Q: What does HSE06 give for a Zr2Se(11-20) slab (P6_3/mmc) (5.2 Å film)?
A: The electronic density of states near the Fermi level (within about 0.2 eV) is 0.847 states/eV per atom.

Q: What does LDA give for the point defect I_{S} in CuKS (Pnma) (1 in 8) (remark: doubtful: it includes the strain energy of another functional's geometry)?
A: The substitution energy is 1.78 eV.

Task: estimate the r2SCAN result for BaSrCu3O5 (Amm2).
Answer: average distance between Ba and its 8 nearest neighbours 2.726 Å

Task: estimate the r2SCAN result for the point defect Se_{B} in ZnRh5Sc2B2 (P4/mbm) (1 in 8).
Answer: substitution energy 1.79 eV

Q: What does PBEsol give for a neutral La vacancy in La2Pt3InSi4 (P-4m2) (30-atom cell)?
A: The electronic density of states near the Fermi level (within about 0.4 eV) is 0.353 states/eV per atom.

Task: estimate the r2SCAN+D4 result for an ordered Ga0.7Al0.3(110) slab (C2/m) (15.3 Å film).
Answer: electronic density of states near the Fermi level (within about 0.2 eV) 0.389 states/eV per atom

Task: estimate the r2SCAN result for AuPt3La (Imm2) (remark: doubtful: the cell and its end members may not have kept one structure).
Answer: mixing energy relative to LaAu4 and LaPt4 in the I4/mmm structure 3.384 meV per atom

Task: estimate the LDA result for C substituting for N (site 4 of 6) in AlB2N3 (Pm) (1 in 36) (remark: doubtful: it includes the strain energy of another functional's geometry).
Answer: substitution energy 4.86 eV

Q: What does PET-MAD-S 1.6 (machine-learned potential) give for Ga3Hg2Ba (P6/mmm)?
A: The atomic volume is 24.6 A^3/atom.

Q: What does PBEsol give for an Al2SrBa2As4(010) slab (C2/m) (6.2 Å film)?
A: The E_vac − E_VBM is 3.30 eV.

Q: What does OFR2 give for the point defect Y_{Hf} (next to 9 Hf, 1 Mo and 4 Pd) in PdMoHf4 (P4/mmm) (1 in 16) (remark: doubtful: it includes the strain energy of another functional's geometry)?
A: The substitution energy is 0.38 eV.

Task: estimate the HSEsol+SOC result for a CuRuYLa(110) slab (F-43m) (7.3 Å film) (remark: doubtful: it includes the strain energy of another functional's geometry).
Answer: surface formation energy 1.19 J/m2

Task: estimate the PBEsol result for the point defect Ta_{Ti} in Ir3TiCa2 (P6_3/mmc) (1 in 6).
Answer: electronic density of states near the Fermi level (within about 0.4 eV) 0.674 states/eV per atom

Q: What does PBEsol give for a Ni2PtCo(110) slab (P4mm) (3.7 Å film)?
A: The ⟨d_NN⟩ is 2.355 Å, the extent of the slab's atomic coordinates along the surface normal is 1.925 Å and the smallest interatomic separation is 2.299 Å.

Task: estimate the r2SCAN+rVV10 result for MoNbSeTe3 (P3m1) (remark: doubtful).
Answer: electronic density of states near the Fermi level (within about 0.4 eV) 0.338 states/eV per atom

Q: What does optPBE-vdW give for the (10-10) surface of La6IrCo (R-3) (5.9 Å film) (remark: doubtful: it includes the strain energy of another functional's geometry)?
A: The surface formation energy is 0.58 J/m2.